Computed values

Compound & Space group & Theory & Mean atomic volume [Å^3/atom] \\
\hline
In$_{2}$GeI$_{8}$ & No. 12 & r2SCAN+rVV10 & 41.5 \\